## rhombohedral CMgN2 in R-3m
Boltzmann equation in r2SCAN+rVV10 results
off-diagonal fraction κOD/κL at 300 K (BTE, r2SCAN): 1.23 %
ratio of κL in the most conductive direction to that in the least conductive at 300 K (Boltzmann transport, r²SCAN): 1.09
κ_lat along the lowest-conductivity axis (T = 300 K, BTE, r²SCAN): 25.35 W m⁻¹ K⁻¹
mean phonon Γ/ω at 300 K (r2SCAN BTE): 1.12 %
Tr(κL)/3 at 300 K from DFT (r2SCAN) and the Boltzmann transport equation: 26.15 W m⁻¹ K⁻¹

## AgInTeSe in I212121
Boltzmann equation in r2SCAN+rVV10 results
off-diagonal fraction κOD/κL at 300 K (BTE, r2SCAN): 15.25 %
ratio of κL in the most conductive direction to that in the least conductive at 300 K (Boltzmann transport, r²SCAN): 1.21
κ_lat along the lowest-conductivity axis (T = 300 K, BTE, r²SCAN): 0.63 W m⁻¹ K⁻¹
mean phonon Γ/ω at 300 K (r2SCAN BTE): 6.56 %
average κ_lat (r2SCAN+vdW, 300 K): 0.694 W m⁻¹ K⁻¹

## monoclinic CrNbO4 in C2/m
Boltzmann equation in r2SCAN results
off-diagonal fraction κOD/κL at 300 K (BTE, r2SCAN): 1.51 %
mean phonon Γ/ω at 300 K (r2SCAN BTE): 0.96 %

## orthorhombic B5Er3O12 in Pmna
Boltzmann equation in r2SCAN results
off-diagonal fraction κOD/κL at 300 K (BTE, r2SCAN): 9.50 %
mean phonon Γ/ω at 300 K (r2SCAN BTE): 1.07 %
Tr(κL)/3 at 300 K from DFT (r2SCAN) and the Boltzmann transport equation: 7.73 W m⁻¹ K⁻¹
r²SCAN κl,avg at T = 300 K and grain size d = 20 nm: 2.55 W m⁻¹ K⁻¹